Simulation summary

Crystal, Space group, System, Functional, Result
Th2ZrO6, P-3m1, (0001) face, r2SCAN meta-GGA, E_surf 0.8 J/m2
TiNbMoN3, R3c, -, r2SCAN meta-GGA, enthalpy of formation -1.1 eV/atom
Ni3Cu2Be4Bi, P4/nmm, -, r2SCAN meta-GGA, net spin moment 0.0 Bohr magnetons per atom
CuHgBeAlTe4, I-4, -, HSE06 hybrid DFT, computed min. direct gap 1.75 eV; computed band gap including spin-orbit coupling 1.51 eV